Calculations on Fe substituting for Ti in BaSrTi2O6 (I4mm) (1 in 6) with DFT-r2SCAN yield a theoretical E_gap (HOMO-LUMO) of 0.000 eV.
With HSE06@PBE, we obtain for the neutral point defect Ge_Sn (site 1 of 2) in Sn2GeSi3N8 (Pm, No. 6) (28-atom supercell) a theoretical maximum bandgap in the neighbourhood of the Fermi energy of 3.466 eV and a theoretical E_gap (HOMO-LUMO) of 3.466 eV.